Computed values

Crystal & System & Theory & Remark & Result \\
\hline
amorphous InGaZnO4 (cooled at 3 K/ps) & O atom (bonded to 2 In and 2 Zn; to 2 In and 1 Zn without the defect; 3.86 Å from the defect) at interstitial H (charge -1; as a hydroxyl; nearest metals Zn at 2.5 Å, In at 2.5 Å, Zn at 2.5 Å, In at 2.6 Å and Zn at 2.6 Å) & LAK on r²SCAN geometries & such values missed their lab check; a learned potential made the glass; it may ionize in a larger cell; metals trap two of the electrons, and in HSE06 such forms are almost never as stable as charge +1; includes a lasting rearrangement of the glass & ¹⁷O C_Q -3.06 MHz \\
amorphous indium-gallium oxide (1:5 In:Ga) & O atom (bonded to 3 Ga at 1.86 to 1.88 Å) (the 3rd highest in coupling of 3 such), defect-free, melt-quenched sample 4 & HSE06 on r²SCAN geometries & such values missed their lab check; a learned potential made the glass & ¹⁷O C_Q 5.56 MHz \\
amorphous multicomponent oxide with In, Ga and Zn cations in a mole ratio of 1:3:6 & O atom (bonded to 4 Zn at 1.96 to 1.99 Å), defect-free, melt-quenched sample 6 & r2SCAN meta-GGA & such values missed their lab check; a learned potential made the glass; the sign means little, as η is near 1 & ¹⁷O C_Q -1.71 MHz; asymmetry parameter η of the electric field gradient tensor 1 \\
amorphous multicomponent oxide with In, Ga and Zn cations in a mole ratio of 10:1:1 & O atom (bonded to 3 In at 2.08 to 2.22 Å), defect-free, melt-quenched sample 6 & r2SCAN meta-GGA & such values missed their lab check; a learned potential made the glass & ¹⁷O C_Q 4.21 MHz; asymmetry parameter η of the electric field gradient tensor 0.14 \\
amorphous indium-gallium oxide (1:1 In:Ga) & O atom (bonded to 2 In and 1 Ga; 2.83 Å from the defect) at an O vacancy holding two H (charge +2; as one H on metal and a hydroxyl; the missing O was bonded to 3 In and 1 Ga; nearest metals In at 2.0 Å, In at 2.2 Å, Ga at 2.4 Å, In at 2.8 Å and In at 3.8 Å) & LAK on r²SCAN geometries & such values missed their lab check; a learned potential made the glass & ¹⁷O C_Q 4.88 MHz \\
amorphous In-Ga-Zn oxide (In:Ga:Zn = 2:1:3) & O atom (bonded to 1 In and 3 Zn at 1.89 to 2.11 Å), defect-free, quenched sample 4 & HSE06 on r²SCAN geometries & such values missed their lab check; a learned potential made the glass & ¹⁷O C_Q 2.37 MHz \\
amorphous indium-gallium oxide (2:1 In:Ga) & O atom (bonded to 2 In and 1 Ga; 2.84 Å from the defect) at interstitial H (charge -1; as a hydroxyl; nearest metals In at 2.5 Å, In at 2.7 Å, In at 2.7 Å, In at 2.7 Å and In at 2.8 Å) & HSE06 on r²SCAN geometries & such values missed their lab check; a learned potential made the glass; metals trap two of the electrons, and in HSE06 such forms are almost never as stable as charge +1; includes a lasting rearrangement of the glass & ¹⁷O C_Q 5.16 MHz \\
amorphous multicomponent oxide with In, Ga and Zn cations in a mole ratio of 2:3:1 & O atom (bonded to 2 In and 2 Ga at 1.94 to 2.37 Å), defect-free, melt-quenched sample 8 & HSE06 on r²SCAN geometries & such values missed their lab check; a learned potential made the glass & ¹⁷O C_Q 1.82 MHz \\
amorphous multicomponent oxide with In, Ga and Zn cations in a mole ratio of 3:2:1 & O atom (bonded to 4 In; 3.86 Å from the defect) at interstitial H (charge -1; as H on metal; nearest metals In at 1.8 Å, Ga at 1.9 Å, Ga at 2.3 Å, In at 2.6 Å and Ga at 3.7 Å) & HSE06 on r²SCAN geometries & such values missed their lab check; a learned potential made the glass; usually not the lowest form at this charge; includes a lasting rearrangement of the glass & ¹⁷O C_Q 3.18 MHz \\
amorphous multicomponent oxide with In, Ga and Zn cations in a mole ratio of 5:1:6 & O atom (bonded to 2 In and 1 Ga; 3.45 Å from the defect) at interstitial H (charge -1; as a hydroxyl; nearest metals Zn at 2.6 Å, In at 2.7 Å, Ga at 2.8 Å, Zn at 2.8 Å and In at 2.8 Å) & r2SCAN meta-GGA & such values missed their lab check; a learned potential made the glass; it may ionize in a larger cell; metals trap two of the electrons, and in HSE06 such forms are almost never as stable as charge +1 & ¹⁷O C_Q 6.59 MHz; asymmetry parameter η of the electric field gradient tensor 0.26 \\
amorphous Ga-Zn oxide (Ga:Zn = 5:1) & O atom (bonded to 2 Ga and 1 Zn; 3.18 Å from the defect) at an O vacancy holding one H (charge +1; as H on metal; the missing O was bonded to 3 Ga; nearest metals Ga at 1.7 Å, Ga at 2.3 Å, Ga at 2.5 Å, Ga at 2.9 Å and Ga at 3.3 Å) & HSE06 on r²SCAN geometries & such values missed their lab check; a learned potential made the glass & ¹⁷O C_Q 6.54 MHz \\
amorphous Ga$_2$O$_3$ (a-Ga$_2$O$_3$) & O atom (bonded to 3 Ga; 2.91 Å from the defect) at an O vacancy holding one H (charge +1; as H on metal; the missing O was bonded to 3 Ga; nearest metals Ga at 2.0 Å, Ga at 2.0 Å, Ga at 2.2 Å, Ga at 3.1 Å and Ga at 3.3 Å) & r2SCAN meta-GGA & such values missed their lab check; a learned potential made the glass & ¹⁷O C_Q 4.45 MHz; asymmetry parameter η of the electric field gradient tensor 0.51 \\
amorphous In-Ga-Zn oxide (In:Ga:Zn = 1:1:2) & O atom (bonded to 1 In and 3 Zn; 3.13 Å from the defect) at interstitial H (charge -1; as a hydroxyl; nearest metals Zn at 2.5 Å, Zn at 2.6 Å, Zn at 2.6 Å, Zn at 2.6 Å and In at 2.7 Å) & LAK on r²SCAN geometries & such values missed their lab check; a learned potential made the glass; it may ionize in a larger cell; metals trap two of the electrons, and in HSE06 such forms are almost never as stable as charge +1; includes a lasting rearrangement of the glass & ¹⁷O C_Q 2.53 MHz \\
amorphous multicomponent oxide with In, Ga and Zn cations in a mole ratio of 3:1:2 & O atom (bonded to 2 In, 1 Ga and 1 Zn; 3.33 Å from the defect) at interstitial H (charge +1; as a hydroxyl; nearest metals Zn at 2.4 Å, In at 2.5 Å, Zn at 2.7 Å, In at 2.8 Å and Ga at 2.8 Å) & HSE06 on r²SCAN geometries & such values missed their lab check; a learned potential made the glass; the sign means little, as η is near 1 & ¹⁷O C_Q -1.02 MHz \\
amorphous Ga-Zn oxide (Ga:Zn = 1:2) & O atom (bonded to 4 Zn; 3.72 Å from the defect) at an O vacancy with one H 3.9 Å away (charge -1; as H on metal; the missing O was bonded to 1 Ga and 3 Zn; the metals nearest to the vacant site are Zn at 1.5 Å, Zn at 1.6 Å, Zn at 1.8 Å, Zn at 2.0 Å and Zn at 3.3 Å) & r2SCAN meta-GGA & such values missed their lab check; a learned potential made the glass; metals trap two of the electrons, and in HSE06 such forms are almost never as stable as charge +1 & ¹⁷O C_Q -2.42 MHz; asymmetry parameter η of the electric field gradient tensor 0.57 \\
amorphous gallium-zinc oxide (1:1 Ga:Zn) & O atom (bonded to 4 Zn at 1.90 to 1.99 Å), defect-free, melt-quenched sample 6 & r2SCAN meta-GGA & such values missed their lab check; a learned potential made the glass & ¹⁷O C_Q -2.33 MHz; asymmetry parameter η of the electric field gradient tensor 0.65 \\
amorphous gallium-zinc oxide (1:5 Ga:Zn) & O atom (bonded to 4 Zn; 3.30 Å from the defect) at interstitial H (charge -1; as H on metal; nearest metals Zn at 1.6 Å, Zn at 1.6 Å, Zn at 2.8 Å, Zn at 2.9 Å and Zn at 3.2 Å) & r2SCAN meta-GGA & such values missed their lab check; a learned potential made the glass; usually not the lowest form at this charge; includes a lasting rearrangement of the glass & ¹⁷O C_Q 2.41 MHz; asymmetry parameter η of the electric field gradient tensor 0.76 \\
amorphous multicomponent oxide with In, Ga and Zn cations in a mole ratio of 3:1:1 & O atom (bonded to 3 In; to 4 In without the defect; 3.81 Å from the defect) at interstitial H (charge +1; as a hydroxyl; nearest metals In at 2.3 Å, In at 2.6 Å, In at 2.7 Å, In at 2.9 Å and In at 3.3 Å) & HSE06 on r²SCAN geometries & such values missed their lab check; a learned potential made the glass; includes a lasting rearrangement of the glass & ¹⁷O C_Q 4.16 MHz \\
amorphous multicomponent oxide with In, Ga and Zn cations in a mole ratio of 4:1:1 & O atom (bonded to 3 In and 1 Zn; 2.86 Å from the defect) at an O vacancy (charge 0; the missing O was bonded to 4 In; nearest metals In at 1.9 Å, In at 2.2 Å, In at 2.3 Å, In at 2.7 Å and In at 3.9 Å) & HSE06 on r²SCAN geometries & such values missed their lab check; a learned potential made the glass & ¹⁷O C_Q 2.84 MHz \\
amorphous In-Zn oxide (In:Zn = 5:1) & O atom (bonded to 3 In; 2.70 Å from the defect) at interstitial H (charge +1; as a hydroxyl; nearest metals In at 2.6 Å, In at 2.8 Å, In at 2.9 Å, In at 2.9 Å and In at 3.1 Å) & r2SCAN meta-GGA & such values missed their lab check; a learned potential made the glass & ¹⁷O C_Q 3.75 MHz; asymmetry parameter η of the electric field gradient tensor 0.56 \\
amorphous indium-gallium oxide (3:1 In:Ga) & O atom (bonded to 3 In; 3.81 Å from the defect) at an O vacancy holding one H (charge +1; as H on metal; the missing O was bonded to 4 In; nearest metals In at 2.0 Å, In at 2.2 Å, In at 2.4 Å, In at 2.6 Å and In at 3.3 Å) & r2SCAN meta-GGA & such values missed their lab check; a learned potential made the glass & ¹⁷O C_Q 4.61 MHz; asymmetry parameter η of the electric field gradient tensor 0.54 \\
amorphous multicomponent oxide with In, Ga and Zn cations in a mole ratio of 1:4:1 & O atom (of a hydroxyl; neighbours Ga at 1.93 Å (which has 4 O), Ga at 1.98 Å (5 O); H at 1.003 Å; 1.0 Å from the defect) at interstitial H (charge +1; as a hydroxyl; nearest metals Ga at 2.3 Å, Ga at 2.4 Å, Ga at 2.7 Å, Ga at 3.0 Å and Ga at 3.0 Å) & HSE06 on r²SCAN geometries & such values missed their lab check; a learned potential made the glass & ¹⁷O C_Q 5.10 MHz; asymmetry parameter η of the electric field gradient tensor 0.51 \\
amorphous indium-gallium oxide (1:2 In:Ga) & O atom (bonded to 2 In and 2 Ga; to 1 In and 2 Ga without the defect; 3.98 Å from the defect) at an O vacancy with two H 3.5 and 4.1 Å away (charge 0; as two H on metals; the missing O was bonded to 1 In and 2 Ga; the metals nearest to the vacant site are Ga at 2.0 Å, In at 2.0 Å, Ga at 2.3 Å, In at 3.0 Å and In at 3.5 Å) & HSE06 on r²SCAN geometries & such values missed their lab check; a learned potential made the glass & ¹⁷O C_Q 3.32 MHz \\
amorphous multicomponent oxide with In, Ga and Zn cations in a mole ratio of 1:2:1 & O atom (bonded to 2 Ga and 1 Zn at 1.84 to 2.03 Å), defect-free, melt-quenched sample 5 & HSE06 on r²SCAN geometries & such values missed their lab check; a learned potential made the glass & ¹⁷O C_Q 5.41 MHz \\
amorphous multicomponent oxide with In, Ga and Zn cations in a mole ratio of 5:1:3 & O atom (bonded to 4 In; 2.79 Å from the defect) at an O vacancy holding two H (charge 0; as two H on metals; the missing O was bonded to 2 In and 2 Zn; nearest metals In at 2.1 Å, Zn at 2.3 Å, In at 2.4 Å, Zn at 2.6 Å and Zn at 3.7 Å) & HSE06 on r²SCAN geometries & such values missed their lab check; a learned potential made the glass; the sign means little, as η is near 1 & ¹⁷O C_Q -2.71 MHz \\
amorphous gallium-zinc oxide (2:1 Ga:Zn) & O atom (bonded to 3 Ga at 1.87 to 1.92 Å) (the lower in coupling of 2 such), defect-free, melt-quenched sample 7 & r2SCAN meta-GGA & such values missed their lab check; a learned potential made the glass & ¹⁷O C_Q 5.50 MHz; asymmetry parameter η of the electric field gradient tensor 0.45 \\
amorphous indium-zinc oxide (1:2 In:Zn) & O atom (bonded to 2 In and 3 Zn; 3.73 Å from the defect) at two interstitial H from a split H2 (charge 0; as one H on metal and a hydroxyl; the metals nearest to either H are Zn at 1.6 Å, Zn at 2.4 Å, Zn at 2.4 Å, Zn at 2.5 Å and In at 2.6 Å) & r2SCAN meta-GGA & such values missed their lab check; a learned potential made the glass & ¹⁷O C_Q -1.90 MHz; asymmetry parameter η of the electric field gradient tensor 0.45 \\
amorphous indium-zinc oxide (2:1 In:Zn) & O atom (bonded to 4 In; 2.84 Å from the defect) at an O vacancy (charge +2; the missing O was bonded to 3 In and 1 Zn; nearest metals In at 2.3 Å, In at 2.5 Å, In at 2.6 Å, In at 2.8 Å and Zn at 2.9 Å) & HSE06 on r²SCAN geometries & such values missed their lab check; a learned potential made the glass; includes a lasting rearrangement of the glass & ¹⁷O C_Q -2.17 MHz \\
amorphous indium-zinc oxide (1:1 In:Zn) & O atom (bonded to 2 In and 2 Zn; 2.84 Å from the defect) at an O vacancy with one H 2.2 Å away (charge -1; as H on metal; the missing O was bonded to 2 In and 1 Zn; the metals nearest to the vacant site are Zn at 1.7 Å, In at 1.7 Å, In at 1.9 Å, Zn at 3.1 Å and Zn at 3.5 Å) & HSE06 on r²SCAN geometries & such values missed their lab check; a learned potential made the glass; it may ionize in a larger cell; metals trap two of the electrons, and in HSE06 such forms are almost never as stable as charge +1 & ¹⁷O C_Q 1.52 MHz \\
amorphous In$_2$O$_3$ (a-In$_2$O$_3$) & O atom (bonded to 4 In; to 3 In without the defect; 3.82 Å from the defect) at interstitial H (charge -1; as a hydroxyl; nearest metals In at 2.5 Å, In at 2.6 Å, In at 2.8 Å, In at 2.9 Å and In at 3.3 Å) & r2SCAN meta-GGA & such values missed their lab check; a learned potential made the glass; it may ionize in a larger cell; metals trap two of the electrons, and in HSE06 such forms are almost never as stable as charge +1 & ¹⁷O C_Q 3.02 MHz; asymmetry parameter η of the electric field gradient tensor 0.41 \\
amorphous multicomponent oxide with In, Ga and Zn cations in a mole ratio of 2:1:2 & O atom (bonded to 2 In and 1 Zn; 3.12 Å from the defect) at an O vacancy with one H 3.5 Å away (charge -1; as H on metal; the missing O was bonded to 1 In, 1 Ga and 1 Zn; the metals nearest to the vacant site are Zn at 1.7 Å, In at 1.9 Å, In at 2.4 Å, Zn at 3.3 Å and In at 3.4 Å) & HSE06 on r²SCAN geometries & such values missed their lab check; a learned potential made the glass; it may ionize in a larger cell; metals trap two of the electrons, and in HSE06 such forms are almost never as stable as charge +1 & ¹⁷O C_Q 3.13 MHz \\